Simulation summary

near-interfacial oxygen vacancy in the Al2SiO5/GaN(0001) system, 2.4 Å into the amorphous Al2SiO5 from interface 1, the Ga face, (0001), of GaN against Al2SiO5, total charge +1, reaction: among the atoms of Si-H-Si, a step that breaks O-Al, O-Si, O-Al and Si-H and forms O-H, Al-O and Si-Si by HISS (remark: one path at one site in one model; the products have a lower arrangement; not checked against measurements) => reaction energy (final less initial state) 1.09 eV